First-principles data

HSE06 + spin-orbit coupling gives the interface of Ge with AlGaAs (68.75% Al) on a (110) Ge substrate a hole barrier from the first layer into the second of 1.04 eV, a calculated first layer's gap of 0.716 eV and a calculated second layer's gap of 1.95 eV.